Simulation summary

- amorphous InGaZnO_x (In/Ga/Zn molar ratio 3/1/2), O atom (bonded to 4 In and 1 Zn; to 3 In and 1 Zn without the defect; 3.89 Å from the defect) at an O vacancy holding one H (charge +1; as H on metal; the missing O was bonded to 3 In and 1 Ga; nearest metals In at 2.0 Å, In at 2.2 Å, In at 2.3 Å, Ga at 2.8 Å and Zn at 3.2 Å): r2SCAN (remark: such values missed their lab check; a learned potential made the glass; the sign means little, as η is near 1) quadrupole coupling C_Q of ¹⁷O -1.59 MHz, field-gradient asymmetry η 0.96
- aqueous cleavage of the Si-Si bond of Si(OSiH3)(SiH3)(OH)-SiH3 (a cluster model of silicon with oxygen) by HF2⁻, extra explicit waters: 3, etchant: 1 M, mechanism: associative: LC-ωPBE-D3(BJ)/SMD//B3LYP-D4 (remark: this method missed its lab check) Gibbs energy barrier at 25 °C (largest rise from the reactants or any minimum reached first) 71.7 kJ/mol, log10 of the Eyring rate per bond in s⁻¹ (25 °C, 1 mol/L of etchant) 0.2
- hydroxylated α-cristobalite SiO2(101) (single silanols, 4.9 OH/nm²), surface O atom (bonded to H and Si, and to Sn of the adsorbate; donating an H bond to O; level with the adsorbate-free surface's top heavy atom) beside intact adsorbed SnCl4, adsorbed at an areal density of 0.61/nm²: HSE06 ΔSCF on r2SCAN+rVV10 geometries (remark: its lab check passed, but had no case like this) core-level O 1s binding energy (from the vacuum level of the adsorbate-free surface, calibrated to one measured line) 538.98 eV, core-level O 1s binding-energy shift (relative to the substrate's own line) 1.03 eV
- wz-GaN:Zn,Zr with 16.7% Zn and 16.7% Zr as percentages of all cation sites, (0001) growth plane, -2% biaxial strain, disorder represented by a single quasi-random Ga32Zn8Zr8N48 supercell: r2SCAN+rVV10 mean Born effective charge of N (perpendicular to c) -2.77 e, mean Born effective charge of N (along c) -2.93 e
- reaction Mo(NH3)(Cp)* → Mo(NH2)(Cp)* + H* on Mo/N-terminated β-Mo2N(001): optB88-vdW//rev-vdW-DF2 (remark: the same calculation in rev-vdW-DF2 missed its lab check) activation barrier from the adsorbed reactant 0.25 eV
- amorphous Si3N4 surface with 4.3 NH2 nm⁻² and 4.3 NH nm⁻², reaction Ru(tmm)(CO)3 → Ru(tmm)(CO)2* + CO (Ru(tmm)(CO)3 = tricarbonyl(trimethylenemethane)ruthenium) at a full inhibitor layer of hexafluoroacetylacetone (enol) (bound by Hhfac + NH2* → C5HO2F6* + NH3; 1.7 per nm²), less one molecule per cell,, supercell area of 1.16 nm²: HSE06-D3(BJ)//r2SCAN+rVV10 (remark: not checked against measurements; an unconfirmed saddle; its edge-sharing tetrahedra may be unusually reactive; one patch of a glass that a learned potential made; the slab has a lower form) transition-state energy (relative to the separated reactants) 1.10 eV, activation barrier (from the adsorbed state) 1.92 eV, shift of the transition-state energy by the inhibitor (inhibited less uninhibited surface, each at its best site) 0.26 eV
- NCl + H⁺ + 2e⁻ channel in the electron ionization of gas-phase NHCl: ωB97M-V//ωB97X-D3(BJ) (remark: not checked against measurements) thermochemical threshold energy at 0 K 16.76 eV
- amorphous HfO2 with 6.7 OH per 100 Å² of surface, reaction C11H19O2* + H* → Hthd at a full inhibitor layer of 2,2,6,6-tetramethyl-3,5-heptanedione (enol) (bound by Hthd + OH* → C11H19O2* + H2O; 1.7 per nm²), supercell area of 1.19 nm²: transition-state theory on rev-vdW-DF2//r2SCAN+rVV10 (remark: r2SCAN+rVV10 missed its lab check on layers' densities and losses; one patch of a glass that a learned potential made) log10 of the net rate per site in s⁻¹, ignoring competing reactions (150 °C) -1.4, log10 of the net rate per site in s⁻¹, ignoring competing reactions (250 °C) 1.8, log10 of the net rate per site in s⁻¹, ignoring competing reactions (350 °C) 3.6, log10 of the net rate per site in s⁻¹, ignoring competing reactions (450 °C) 4.9
- monoclinic (P21/c) ZrO2 with Ti on 18.8% of the cation sites, stress-free, one quasi-random Zr26Ti6O64 cell: r2SCAN+rVV10 monoclinic angle 99.2 degrees, volume per cation site 34.12 Å³
- a-InGaZnO4 functionalized with OH at 6.9 groups/nm², surface Ga atom (bonded to 3 O, and to N of the adsorbate; 1.0 Å below the adsorbate-free surface's top heavy atom) beside reacted Zr(NMe2)4 (turned into C8H25N4Zr (with H from the slab, on Ga and O)), adsorbed at an areal density of 0.86/nm²: r2SCAN on r2SCAN+rVV10 geometries (remark: one small patch, and a learned potential made the glass; the surface is metastable, as it has a lower form; other products may be lower) Bader charge of Ga (ground state) 1.84 e, Bader charge of Ga (with the core hole, counting its charge) 2.21 e
- the gas-phase dissociative ionization e⁻ + LaCl2Br → LaClBr + Cl⁺ + 2 e⁻: ωB97M-V//ωB97X-D3(BJ) (remark: not checked against measurements) thermochemical threshold energy at 0 K 18.40 eV
- amorphous InGaZnO_x (In/Ga/Zn molar ratio 3/2/1), O atom (bonded to 4 In; 3.86 Å from the defect) at an O vacancy holding one H (charge +1; as H on metal; the missing O was bonded to 2 In and 2 Ga; nearest metals In at 2.0 Å, Ga at 2.3 Å, In at 2.3 Å, Ga at 2.4 Å and In at 2.9 Å): HSE06 on r2SCAN geometries (remark: such values missed their lab check; a learned potential made the glass) quadrupole coupling C_Q of ¹⁷O 2.66 MHz
- 4H-SiC [P63mc], Zr on C's site, on the 2a site with 4 Si neighbours at a mean 1.89 Å: r2SCAN with HSE06 band edges (remark: less sure for a partly filled d or f shell; the host's gap may be too narrow) transition level above valence band (+2/+1) 1.72 eV, transition level below conduction band (+2/+1) 1.42 eV, transition level above valence band (+1/0) 2.52 eV, transition level below conduction band (+1/0) 0.61 eV, transition level above valence band (0/-1) 2.85 eV, transition level below conduction band (0/-1) 0.29 eV
- step from cyclo[CCHCH(O)CH2CH2CH]* and O* (initial state) to cyclo[CCCH2CH2CH(O)CH]* and OH* (final state) on the Ru(0001) facet: RPBE//rev-vdW-DF2 (remark: not checked against measurements) reaction energy (each species adsorbed separately) 0.60 eV
- Co(CO)2* → Co(CO)* + CO* on Co(0001): rev-vdW-DF2 Co-O distance in the transition state (breaking bond) 3.15 Å, magnitude of the transition state's imaginary frequency (rigid slab) 31 cm-1, net Bader charge on the adsorbate in the transition state -0.72 e, zero-point correction to the forward barrier -0.04 eV
- ZnMgY [#189], geometry optimized at the r²SCAN level: r2SCAN + Boltzmann transport with a constant relaxation time (remark: this method missed its lab check on Hall coefficients for a constant mean free path; so anisotropic that a polycrystal's value can lie far from the mean) ordinary weak-field Hall coefficient at 295 K (negative if electron-like) (field along a) 1.87 ×10⁻¹⁰ m³/C, ordinary weak-field Hall coefficient at 295 K (negative if electron-like) (field along c) 16.6 ×10⁻¹⁰ m³/C, ordinary weak-field Hall coefficient at 295 K (negative if electron-like) (averaged over directions) 6.79 ×10⁻¹⁰ m³/C
- NCCHO* on Cu(111): RPBE//rev-vdW-DF2 (remark: the same calculation in rev-vdW-DF2 missed its lab check) adsorption energy (negative if bound) 0.27 eV, formation energy (against NH3(g), CH4(g), H2O(g) and H2(g)) 6.20 eV
- gaseous Ru(allyl)(CO)2, name: (allyl)dicarbonylruthenium: binary-encounter-Bethe (BEB) theory on Hartree-Fock orbitals with an ωB97M-V threshold (remark: not checked against measurements; Hartree-Fock's electronic state may differ from DFT's) total electron-impact ionization cross section at 10 eV 0.337 Å², total electron-impact ionization cross section at 12 eV 1.17 Å², total electron-impact ionization cross section at 15 eV 2.74 Å², total electron-impact ionization cross section at 20 eV 5.91 Å², total electron-impact ionization cross section at 30 eV 11.3 Å², total electron-impact ionization cross section at 50 eV 16.1 Å²
- a-InZnO (In:Zn = 1:1), O atom (bonded to 3 In and 1 Zn; 2.85 Å from the defect) at interstitial H (charge -1; as H on metal; nearest metals In at 1.7 Å, In at 1.9 Å, In at 2.7 Å, In at 2.8 Å and In at 3.4 Å): r2SCAN (remark: not checked against measurements; a learned potential made the glass; usually not the lowest form at this charge; without the cell's charged background, about 0.2 eV higher per unit of positive charge; with the core hole its sign may differ) initial-state O 1s binding-energy shift (relative to its element's mean in the defect-free film) 0.08 eV, initial-state O 1s binding-energy shift (relative to the same atom without the defect) -0.04 eV
- a-InGaO (In:Ga = 1:2), Ga atom (bonded to 5 O; 3.47 Å from the defect) at an O vacancy holding two H (charge 0; as two H on metals; the missing O was bonded to 1 In and 2 Ga; nearest metals Ga at 1.9 Å, In at 2.4 Å, In at 3.1 Å, Ga at 3.3 Å and Ga at 3.4 Å): r2SCAN (remark: not checked against measurements; a learned potential made the glass; includes a lasting rearrangement of the glass; with the core hole its sign may differ) initial-state Ga 1s binding-energy shift (relative to its element's mean in the defect-free film) 0.02 eV, initial-state Ga 1s binding-energy shift (relative to the same atom without the defect) 0.02 eV
- midpoint of the γ-line for 1/6[11-2] slip on (111) in a disordered fcc Cu0.917Ge0.083 solid solution, before any segregation: RPBE on r2SCAN geometries (remark: not checked against measurements) generalized stacking fault energy 117 mJ/m²
- the reaction CHCHC* → CHCC* + H* on N-terminated ε-TaN(10-11): rev-vdW-DF2 (remark: not checked against measurements) reaction energy (each species adsorbed separately) -0.31 eV
- aqueous [Ge(C2H4NO2)2(OH)2] complex, octahedral, singlet, ligand bound by 2 amine N and 2 carboxyl O; ligand, in any protonation state: glycinate: B3LYP-D4/C-PCM with 12 explicit outer waters mean bond length from Ge to the ligand's carboxyl O 1.971 Å, mean bond length from Ge to the ligand's amine N 2.021 Å, mean bond length from Ge to hydroxide 1.843 Å, number of hydrogen bonds donated to the outer waters 5, number of hydrogen bonds accepted from the outer waters 6
- antimony-doped silicon (Fd-3m) with a substitutional dopant concentration of 2.3×10²⁰ cm⁻³ (0.463 at.%), periodic charge-neutral doping, pristine r2SCAN lattice constants, SOC not included: TASK on r2SCAN geometries (remark: the same calculation in HSE06 missed its lab check) Fermi level above the valence band edge 1.132 eV, optical effective mass of the electrons 0.303 m_e, unscreened plasma energy 1.02 eV
- threefold-coordinated Ge atom bonded to two Ge and one O, close to the Al2O3/Ge(001) interface, top interface Al2O3/Ge(001), no. 1, 0.8 Å on the Ge side: HISS (remark: one site in one model; one charge is only metastable; the same calculation in HSE06 failed its lab check on Si and SiC) transition level above valence band of Ge (+1/0) -0.29 eV
- the gas-phase ion-pair formation e⁻ + SiMe3(StBu) → SiMe2(StBu)⁺ + CH3⁻ + e⁻: B2GP-PLYP-D3(BJ)//ωB97X-D3(BJ) (remark: not checked against measurements) thermochemical threshold energy at 0 K 9.55 eV
- surface decomposition of WCl3* to WCl2* + Cl* on the Si termination of tetragonal-phase WSi2(112): harmonic transition-state theory on r2SCAN+rVV10//rev-vdW-DF2 (remark: the same calculation in rev-vdW-DF2 missed its lab check on barriers) log10 of the forward rate constant in s⁻¹ (200 °C) 12.2, log10 of the forward rate constant in s⁻¹ (300 °C) 12.2, log10 of the forward rate constant in s⁻¹ (400 °C) 12.2, log10 of the backward rate constant in s⁻¹ (300 °C, per site at unit coverages) 7.9
- gas-phase reaction RuCl3 → RuCl2 + Cl: a collision-limit estimate on PBE0-D3(BJ) with Lindemann falloff (remark: not checked against measurements; spin-orbit coupling is treated only roughly) log10 of an upper bound on the rate constant in s⁻¹ (300 °C, in 100 Pa of N2) -9.2
- amorphous InGaZnO_x (In/Ga/Zn molar ratio 10/1/1), O atom (bonded to 3 In; 3.33 Å from the defect) at an O vacancy holding one H (charge +1; as H on metal; the missing O was bonded to 3 In; nearest metals In at 1.8 Å, In at 2.2 Å, In at 2.3 Å, In at 3.2 Å and In at 3.6 Å): LAK on r2SCAN geometries (remark: such values missed their lab check; a learned potential made the glass) quadrupole coupling C_Q of ¹⁷O 4.31 MHz
- In2O3 with an amorphous structure, In atom (bonded to 6 O; 3.43 Å from the defect) at interstitial H (charge -1; as H on metal; nearest metals In at 2.0 Å, In at 2.0 Å, In at 2.6 Å, In at 2.8 Å and In at 3.4 Å): LAK on r2SCAN geometries (remark: such values missed their lab check, which had only other elements; a learned potential made the glass; usually not the lowest form at this charge) quadrupole coupling C_Q of ¹¹⁵In -189 MHz
- Si (silicon) [#227], chromium interstitial at the 90° Shockley partial, Burgers vector 1/6⟨112⟩, line along ⟨110⟩, glide plane (111), core structure: glide set, with the double-period reconstruction, one defect per 15.4 Å of line: HSE06 on r2SCAN geometries (remark: the same calculation in r2SCAN missed its lab check) binding energy to the dislocation (positive if they attract, charge +1) 0.50 eV
- HF2⁻-induced Si–Si bond breaking in water at a Si(OH)-Si vertex of the H-passivated Si10 cage mimicking Si(111), extra explicit waters: 3, etchant: 1 M, mechanism: associative: ωB97M-V/C-PCM//B3LYP-D4 (remark: this method missed its lab check; the change with temperature is unreliable) log10 of the Eyring rate per bond in s⁻¹ (80 °C, 1 mol/L of etchant) 0.1